[DFT-r2SCAN] Ca-Sc-Ga compound CaSc₄Ga₅ (space group P4/mmm): elastic tensor component C11 = 82.5 GPa, elastic tensor component C12 = 64.7 GPa, elastic tensor component C13 = 63.7 GPa, elastic tensor component C33 = 91.8 GPa, elastic tensor component C44 = 65.1 GPa, elastic tensor component C66 = 66.5 GPa
[r2SCAN+rVV10] CuZn(OH)3Cl (space group P21/m): elastic tensor component C44 = 18.5 GPa, elastic tensor component C55 = 13.0 GPa, elastic tensor component C66 = 33.7 GPa, elastic tensor component C15 = 1.8 GPa, elastic tensor component C25 = 2.2 GPa, elastic tensor component C35 = -0.1 GPa
[DFT-r2SCAN] chromium disilicide (CrSi₂) (space group I4/mmm): elastic tensor component C11 = 382 GPa, elastic tensor component C12 = 127 GPa, elastic tensor component C13 = 104 GPa, elastic tensor component C33 = 510 GPa, elastic tensor component C44 = 234 GPa, elastic tensor component C66 = 200 GPa
[DFT-r2SCAN] V-Cr-Ru compound V₆CrRu (space group Cmmm): elastic tensor component C11 = 364 GPa, elastic tensor component C12 = 155 GPa, elastic tensor component C13 = 160 GPa, elastic tensor component C22 = 279 GPa, elastic tensor component C23 = 234 GPa, elastic tensor component C33 = 287 GPa
[DFT-r2SCAN] thulium copper silicide Tm₃Cu₄Si₄ (space group Immm): elastic tensor component C11 = 236 GPa, elastic tensor component C12 = 76.5 GPa, elastic tensor component C13 = 57.8 GPa, elastic tensor component C22 = 219 GPa, elastic tensor component C23 = 58.5 GPa, elastic tensor component C33 = 245 GPa
[DFT-r2SCAN] Y5As4P (space group I4/m): elastic tensor component C11 = 180 GPa, elastic tensor component C12 = 41.1 GPa, elastic tensor component C13 = 28.2 GPa, elastic tensor component C33 = 193 GPa, elastic tensor component C44 = 46.1 GPa, elastic tensor component C66 = 59.1 GPa
[DFT-r2SCAN] strontium rhodium boride SrRh₁₂B₆ (space group R3̄m): elastic tensor component C11 = 331 GPa, elastic tensor component C12 = 181 GPa, elastic tensor component C13 = 153 GPa, elastic tensor component C33 = 370 GPa, elastic tensor component C44 = 96.9 GPa, elastic tensor component C14 = -22.8 GPa
[DFT-r2SCAN] La8SnGe5 (space group I-4): elastic tensor component C16 = -2.5 GPa